First-principles data

CaInF6 in Fm-3m, no. 225 | r2SCAN | magnetization 0.073 T | spin polarization at the Fermi level -100 %
IrAl6Si2 in P-62m, no. 189 | r2SCAN | density of states at the Fermi energy including spin-orbit interaction 0.18 per eV per atom | cohesive energy E_c including the spin-orbit interaction 4.40 eV/atom
Cm2SBr4 in C2/c, no. 15 | HSE06 | calculated band gap 4.07 eV
Ba5GaIr2O11 in Pnma, no. 62 | HSE06 | calculated minimum direct energy gap 1.40 eV